Simulation summary

Crystal	Case	Theory	Remark	Initial-state Zn 1s core-level shift (CLS) from the mean Zn binding energy in the defect-free film [eV]	Zn 1s BE shift (initial state only, same atom, defective minus pristine) [eV]
a-InGaZnO4 (low density, 5.53 g/cc)	Zn atom (bonded to 4 O; 3.30 Å from the defect) at an O vacancy (charge +2; the missing O was bonded to 1 In, 1 Ga and 1 Zn; nearest metals Ga at 1.8 Å, Zn at 1.8 Å, In at 2.2 Å, Zn at 2.8 Å and Zn at 3.3 Å)	r²SCAN	not checked against measurements; a learned potential made the glass; without the cell's charged background, about 0.2 eV higher per unit of positive charge; with the core hole its sign may differ	-0.24	-0.22
amorphous In-Ga-Zn oxide (In:Ga:Zn = 1:1:2)	Zn atom (bonded to 4 O; 3.85 Å from the defect) at an O vacancy (charge 0; the missing O was bonded to 1 In, 1 Ga and 1 Zn; nearest metals Ga at 1.4 Å, In at 1.8 Å, Zn at 2.4 Å, Zn at 3.2 Å and Zn at 3.3 Å)	r²SCAN	not checked against measurements; a learned potential made the glass; with the core hole its sign may differ	-0.01	0.03
a-In–Ga–Zn–O with cation ratio In:Ga:Zn = 1:1:4	Zn atom (with a share of the trapped electrons; neighbours O at 1.92, 1.96 and 1.98 Å; nearest metal Ga at 2.41 Å; 2.19 Å from the defect) at interstitial H (charge -1; as a hydroxyl; nearest metals Zn at 2.2 Å, Zn at 2.4 Å, Zn at 2.4 Å, Ga at 2.6 Å and In at 2.9 Å)	r²SCAN	not checked against measurements; a learned potential made the glass; it may ionize in a larger cell; metals trap two of the electrons, and in HSE06 such forms are almost never as stable as charge +1; without the cell's charged background, about 0.2 eV higher per unit of positive charge; with the core hole its sign may differ	0.12	0.15
a-In–Ga–Zn–O with cation ratio In:Ga:Zn = 5:1:3	Zn atom (bonded to 3 O; 3.06 Å from the defect) at an O vacancy holding two H (charge 0; as two H on metals; the missing O was bonded to 2 In and 1 Zn; nearest metals In at 2.1 Å, In at 2.1 Å, Zn at 2.2 Å, In at 3.2 Å and Zn at 3.2 Å)	r²SCAN	not checked against measurements; a learned potential made the glass; with the core hole its sign may differ	0.80	-0.16
a-In–Ga–Zn–O with cation ratio In:Ga:Zn = 2:1:1	Zn atom (neighbours O at 1.92, 1.94 and 2.22 Å; H at 1.62 Å; nearest metal Ga at 3.29 Å; 1.62 Å from the defect) at interstitial H (charge -1; as H on metal; nearest metals Zn at 1.6 Å, Ga at 1.8 Å, In at 3.0 Å, In at 3.2 Å and Zn at 3.3 Å)	r²SCAN	not checked against measurements; a learned potential made the glass; usually not the lowest form at this charge; without the cell's charged background, about 0.2 eV higher per unit of positive charge; with the core hole its sign may differ	0.30	-0.55
a-In–Ga–Zn–O with cation ratio In:Ga:Zn = 1:2:1	Zn atom (bonded to 3 O; to 4 O without the defect; 2.32 Å from the defect) at an O vacancy holding one H (charge -1; as H on metal; the missing O was bonded to 1 Ga and 3 Zn; nearest metals Zn at 1.7 Å, Zn at 1.8 Å, Zn at 2.3 Å, Ga at 2.8 Å and In at 3.5 Å)	r²SCAN	not checked against measurements; a learned potential made the glass; metals trap two of the electrons, and in HSE06 such forms are almost never as stable as charge +1; without the cell's charged background, about 0.2 eV higher per unit of positive charge; with the core hole its sign may differ	0.77	0.79
amorphous In-Zn oxide (In:Zn = 1:1)	Zn atom (bonded to 4 O; 2.87 Å from the defect) at an O vacancy holding two H (charge 0; as two H on metals; the missing O was bonded to 2 In and 1 Zn; nearest metals Zn at 1.9 Å, In at 2.0 Å, In at 2.1 Å, In at 3.1 Å and In at 3.4 Å)	r²SCAN	not checked against measurements; a learned potential made the glass; includes a lasting rearrangement of the glass; with the core hole its sign may differ	0.03	0.07